DFT results

| formula | space group | functional | remark | E_mix (ref. AgTlS2 and NaTlS2, both R-3m) [meV atom⁻¹] |
|---|---|---|---|---|
| NaAg2Tl3S6 | C2/m | r2SCAN-L | - | 2.416 |
| Na2AgTl3S6 | C2/m | GGA-PBEsol | doubtful: the cell and its end members may not have kept one structure | 9.522 |